First-principles data

We ran r²SCAN on Ti4Cu2Ga5 (No. 10) and found that its plasma frequency is 2.47 eV, its rms band velocity at the Fermi level is 2.41 ×10⁵ m/s, its product of electrical resistivity ρ and carrier mean free path λ is 21.3 ×10⁻¹⁶ Ω m², its smallest principal plasma frequency is 1.81 eV, its maximum Drude plasma frequency is 3.25 eV and its product of bulk resistivity and mean free path (ρ0λ) along the optimal axis is 12.7 ×10⁻¹⁶ Ω m².
When ScCu4Si2 (No. 136) is calculated with r²SCAN, the plasma frequency is 3.83 eV, the rms band velocity at the Fermi level is 4.58 ×10⁵ m/s, the product of electrical resistivity ρ and carrier mean free path λ is 16.5 ×10⁻¹⁶ Ω m², the smallest principal plasma frequency is 3.28 eV, the maximum Drude plasma frequency is 4.73 eV and the product of bulk resistivity and mean free path (ρ0λ) along the optimal axis is 11.6 ×10⁻¹⁶ Ω m².
When Sr4Ag3Au (No. 25) is calculated with r²SCAN, the plasma frequency is 4.15 eV, the rms band velocity at the Fermi level is 5.72 ×10⁵ m/s, the product of electrical resistivity ρ and carrier mean free path λ is 18.1 ×10⁻¹⁶ Ω m², the smallest principal plasma frequency is 3.48 eV, the maximum Drude plasma frequency is 4.88 eV and the product of bulk resistivity and mean free path (ρ0λ) along the optimal axis is 13.8 ×10⁻¹⁶ Ω m².
When CaMg14Hf (P-6m2) is calculated with r²SCAN, the plasma frequency is 3.75 eV, the rms band velocity at the Fermi level is 4.89 ×10⁵ m/s, the product of electrical resistivity ρ and carrier mean free path λ is 19.2 ×10⁻¹⁶ Ω m², the smallest principal plasma frequency is 3.38 eV, the maximum Drude plasma frequency is 3.92 eV and the product of bulk resistivity and mean free path (ρ0λ) along the optimal axis is 18.2 ×10⁻¹⁶ Ω m².
We ran r²SCAN on Pt6Cu2B (No. 225) and found that its plasma frequency is 4.62 eV, its rms band velocity at the Fermi level is 3.75 ×10⁵ m/s and its product of electrical resistivity ρ and carrier mean free path λ is 9.43 ×10⁻¹⁶ Ω m².
When MgCuSi2As4 (No. 82) is calculated with r²SCAN, the plasma frequency is 2.57 eV, the rms band velocity at the Fermi level is 2.83 ×10⁵ m/s, the product of electrical resistivity ρ and carrier mean free path λ is 23.5 ×10⁻¹⁶ Ω m², the smallest principal plasma frequency is 2.55 eV, the maximum Drude plasma frequency is 2.61 eV and the product of bulk resistivity and mean free path (ρ0λ) along the optimal axis is 23.2 ×10⁻¹⁶ Ω m².
When Ba8Ag2Al (No. 8) is calculated with r²SCAN, the plasma frequency is 1.05 eV, the rms band velocity at the Fermi level is 1.52 ×10⁵ m/s, the product of electrical resistivity ρ and carrier mean free path λ is 73.8 ×10⁻¹⁶ Ω m², the smallest principal plasma frequency is 0.96 eV, the maximum Drude plasma frequency is 1.10 eV and the product of bulk resistivity and mean free path (ρ0λ) along the optimal axis is 67.6 ×10⁻¹⁶ Ω m².
We ran r²SCAN on BaPdPtGa3 (No. 63) and found that its plasma frequency is 2.86 eV, its rms band velocity at the Fermi level is 4.06 ×10⁵ m/s, its product of electrical resistivity ρ and carrier mean free path λ is 26.3 ×10⁻¹⁶ Ω m², its smallest principal plasma frequency is 2.34 eV, its maximum Drude plasma frequency is 3.36 eV and its product of bulk resistivity and mean free path (ρ0λ) along the optimal axis is 20.6 ×10⁻¹⁶ Ω m².
We ran r²SCAN on AlTa3S6 (P63/mcm) and found that its plasma frequency is 0.43 eV, its rms band velocity at the Fermi level is 2.06 ×10⁵ m/s, its product of electrical resistivity ρ and carrier mean free path λ is 591 ×10⁻¹⁶ Ω m², its smallest principal plasma frequency is 0.39 eV, its maximum Drude plasma frequency is 0.49 eV and its product of bulk resistivity and mean free path (ρ0λ) along the optimal axis is 464 ×10⁻¹⁶ Ω m².
When Rh3Zn2Si (No. 65) is calculated with r²SCAN, the plasma frequency is 4.94 eV, the rms band velocity at the Fermi level is 7.37 ×10⁵ m/s, the product of electrical resistivity ρ and carrier mean free path λ is 16.7 ×10⁻¹⁶ Ω m², the smallest principal plasma frequency is 4.76 eV, the maximum Drude plasma frequency is 5.10 eV and the product of bulk resistivity and mean free path (ρ0λ) along the optimal axis is 15.8 ×10⁻¹⁶ Ω m².
When Ca2NiIrN2 (No. 136) is calculated with r²SCAN, the plasma frequency is 4.34 eV, the rms band velocity at the Fermi level is 5.60 ×10⁵ m/s, the product of electrical resistivity ρ and carrier mean free path λ is 15.2 ×10⁻¹⁶ Ω m², the smallest principal plasma frequency is 1.63 eV, the maximum Drude plasma frequency is 5.19 eV and the product of bulk resistivity and mean free path (ρ0λ) along the optimal axis is 10.7 ×10⁻¹⁶ Ω m².
We ran r²SCAN on TmPdZn (No. 62) and found that its plasma frequency is 4.25 eV, its rms band velocity at the Fermi level is 5.64 ×10⁵ m/s, its product of electrical resistivity ρ and carrier mean free path λ is 16.4 ×10⁻¹⁶ Ω m², its smallest principal plasma frequency is 3.10 eV, its maximum Drude plasma frequency is 5.04 eV and its product of bulk resistivity and mean free path (ρ0λ) along the optimal axis is 11.1 ×10⁻¹⁶ Ω m².